compound  space group  system  functional  remark  result
(110)-oriented cubic ZnPdRhFe surface  F-43m  8.4 Å film  GGA-PBEsol  -  DOS near EF (about ±0.2 eV) 0.624 states/eV per atom; largest local spin magnetic moment μ_spin 3.250 μ_B
Co3PdNi  R3m  (11-20) surface, 6.4 Å film  GGA-PBEsol  -  DOS near EF (about ±0.2 eV) 1.143 states/eV per atom; spin polarisation in the vicinity of the Fermi level -70.10 %; largest local spin magnetic moment μ_spin 1.960 μ_B
Ti3Sn  -  (110) film, about 10 Å thick, with Pb for the outermost Sn  DFT-LDA  -  DOS near EF (about ±0.2 eV) 1.413 states/eV per atom; spin polarisation in the vicinity of the Fermi level 1.92 %; largest local spin magnetic moment μ_spin 0.589 μ_B
(110)-oriented tetragonal PdCoFeMn surface  P4mm  5.8 Å film  HSE  doubtful: the cells may be in different spin or electronic states, so their differences needn't come from the stated change  DOS near EF (about ±0.2 eV) 0.322 states/eV per atom; spin polarisation in the vicinity of the Fermi level -26.46 %; largest local spin magnetic moment μ_spin 4.273 μ_B